Calculated properties

Within DFT-r2SCAN, the (3 1 0) surface of Sn4Rh4Ca3 (I-43m) (remark: perhaps lowered by a distortion) is found to have a surface energy of 1.1 J/m2.

A neutral As vacancy in RhAsS (P213) (As-rich) was studied in DFT-r2SCAN, where its defect formation energy equals 3.8 eV.

The (1 0 0) surface of rock-salt titanium nitride (sites: 1) was studied in RPA, on RPBE's structures, where its adsorption energy of F in the RPA equals -1.51 eV.

Within r2SCAN+rVV10, CoB12S11O54 (P1) is found to have an energy of formation of -1.7 eV/atom.

Within DFT-r2SCAN, PtBiS (P213) is found to have a bulk modulus of 105 GPa.

ScTlS2 (P63/mmc) was studied in r2SCANh, where its volume equals 23 Å³/atom.

The (0 2 1) surface of ε-SnAg3 was studied in DFT-PBEsol, where its work function equals 4.4 eV.

Within DFT-r2SCAN, Pd5KSb3 (Cmcm) is found to have an energy of formation of -0.5 eV/atom.

Bi2Ge2O7 (C2/m) was studied in HSE06 with spin-orbit coupling where it matters, over all directions, where its mean electron mass equals 0.57 m_e.

AlSe (aluminum monoselenide) (R3m) (anion: Se) was studied in DFT-HSE06, where its energy of hydrolysis to H2Se equals -1.00 eV per H₂O.

Within DFT-r2SCAN, CdAl2O4 (cadmium aluminate) (R-3) is found to have a binding energy of a hydrogen-like donor of 176.6 meV, an orbital radius of a hydrogen-like donor of 6.5 Å and a static permittivity that screens a point charge of 6.6.

Nb15LiN16 (Fmm2) was studied in DFT-r2SCAN, where its energy of formation equals -1.3 eV/atom.

BeZnSn2As4 (I-4) was studied in DFT-HSE06, where its calculated band gap equals 1.1 eV.

Hf6C2N3 (P-31m) was studied in DFT-PBEsol, where its shear modulus equals 149 GPa and its Young's modulus equals 367 GPa.

RbIr2Sb2 (I4/mmm) was studied in r2SCAN+rVV10, where its volume equals 26 Å³/atom.

The (201) surface of YTa3N6 (P21/m) was studied in DFT-r2SCAN, where its surface energy equals 1.1 J/m2.

BeY2O4 (Pnma) was studied in DFT-HSE06, where its calculated band gap equals 5.8 eV.

Au4V (I4/m) was studied in DFT-r2SCAN, where its net moment equals 0.0 μB/atom. In the lab, it shows a saturation moment per atom of 0.2 μB (approximate, one of several experimental values).

The (001) surface of LaFeAl4 (Pmma) was studied in DFT-r2SCAN, where its work function equals 3.1 eV.

Within RPBE, the (1 0 0) surface of GaCoFe3 (Cm) (remark: on the FeGa side of (100), next to Fe) is found to have a barrier to splitting gaseous H2 in RPBE of 0.11 eV and a transition-state energy for splitting H2 in RPBE of 0.11 eV.

Within r2SCAN+U, V2CrLi3O6 (C2/m) is found to have a free energy of adsorbed OH of -0.10 eV, an overpotential of oxygen evolution of 1.73 V, a free energy of the step from OH to O of 0.12 eV and a distance from 1.6 eV of the free energy of the step from OH to O of 1.48 eV.

Mg4ZnO5 (C2/m) was studied in DFT-r2SCAN, where its density equals 4.32 g/cm³, its energy above competing phases equals 18 meV/atom and its cohesive energy equals 4.94 eV/atom.

Within DFT-r2SCAN, Al3Co4Ge (Pmmm) is found to have a bulk modulus of 186 GPa.

Cr7AlCa8F40 (P-1) was studied in r2SCAN+U, where its shear modulus equals 36 GPa and its Young's modulus equals 93 GPa.